* elemental silicon, Fᵢ diffusion, path: the lowest for long-range travel, charge -1: DFT (PBEsol) migration barrier 0.55 eV
* scandium trialuminide (No. 221), vacancy-mediated migration of germanium, on Al's site, paired with a vacancy of Al: RPBE on r²SCAN geometries (remark: not checked against measurements; activation energies built on it missed their lab check) migration barrier (in all three dimensions) 1.05 eV, top of the highest hop in which the guest moves (above the lowest guest-vacancy pair) 0.82 eV
* diffusion of the Al self-interstitial in bulk CsCl-type RuAl: DFT (r2SCAN) (remark: not checked against measurements; the defect's lowest form includes an antisite, and might come apart; a path might leave an antisite behind) migration barrier 0.53 eV
* aluminium nitride, Clᵢ diffusion, path: the lowest for long-range travel, charge +1: hybrid DFT (HSE06) (remark: not checked against measurements) migration barrier 1.57 eV, migration volume (positive if pressure raises the barrier) 1.5 Å³, slope of the migration barrier with tensile biaxial strain in the (001) plane -259 meV/%, slope of the migration barrier with tensile strain under uniaxial stress along [100] (minimum over orientations) -124 meV/%, slope of the migration barrier with tensile strain under uniaxial stress along [100] (maximum over orientations) -29 meV/%
* indium gallium zinc oxide (No. 10), Ptᵢ diffusion, with its cations ordered, path: the lowest for long-range travel along one line, charge +2: DFT (PBEsol) (remark: not checked against measurements) migration barrier 2.05 eV
* AlZr (No. 63), zirconium self-interstitial (Zrᵢ): RPBE (remark: the same calculation in r2SCAN missed its lab check on diffusion in compounds; its lowest form is Zr on Al's site plus Al interstitial) migration barrier (along c) 0.92 eV, activation energy of diffusion, formation plus migration (along c, stoichiometric crystal at 300 °C) 4.23 eV, migration barrier counted from the lowest metastable state on its path (along c) 0.62 eV
* bixbyite diindium trioxide (No. 206), Alᵢ diffusion, path: the lowest for long-range travel, charge +3: DFT (PBEsol) (remark: not checked against measurements) migration barrier 1.48 eV, migration volume (positive if pressure raises the barrier) -3.5 Å³, slope of the migration barrier with tensile biaxial strain in the (001) plane (minimum over orientations) -16 meV/%, slope of the migration barrier with tensile biaxial strain in the (001) plane (maximum over orientations) 64 meV/%, slope of the migration barrier with tensile strain under uniaxial stress along [110] (minimum over orientations) -44 meV/%, slope of the migration barrier with tensile strain under uniaxial stress along [110] (maximum over orientations) 87 meV/%
* extra Pd atom adsorbed on the terminating Pd layer of Fe₂P-type Pd₂Si(112̄0), ideal cut, lowest-energy termination: DFT (r2SCAN) (remark: this method missed its lab check on pure metals' adatoms; this ideal face wouldn't be stable in equilibrium; the crystal distorts easily, so it may depend on the cell) migration barrier (along [001]) 0.78 eV, migration barrier counted from the lowest metastable state on its path (along [001]) 0.30 eV
* dititanium nitride (No. 136), vacancy-mediated migration of platinum, on Ti's site, paired with a vacancy of Ti: optB86b-vdW on r²SCAN geometries (remark: not checked against measurements; activation energies built on it missed their lab check) migration barrier (within the (001) plane) 2.14 eV, upper bound on the migration barrier (in all three dimensions) 2.21 eV, top of the highest hop in which the guest moves (above the lowest guest-vacancy pair) 1.00 eV
* tantalum(III) nitride (No. 187), vacancy-mediated migration of molybdenum, on Ta's site, paired with a vacancy of Ta: RPBE on r²SCAN geometries (remark: not checked against measurements; activation energies built on it missed their lab check) migration barrier (within the (001) plane) 3.39 eV, upper bound on the migration barrier (in all three dimensions) 3.65 eV, top of the highest hop in which the guest moves (above the lowest guest-vacancy pair) 3.39 eV
* tantalum(IV) carbide (No. 225), vacancy-mediated migration of silicon, on C's site, paired with a vacancy of C: RPBE on r²SCAN geometries (remark: not checked against measurements; activation energies built on it missed their lab check) migration barrier (in all three dimensions) 3.11 eV, top of the highest hop in which the guest moves (above the lowest guest-vacancy pair) 3.11 eV
* MnP-type nickel monosilicide, platinum–vacancy pair moving on the nickel sublattice, path: the lowest for long-range travel along one line: RPBE (remark: not checked against measurements) migration barrier 2.33 eV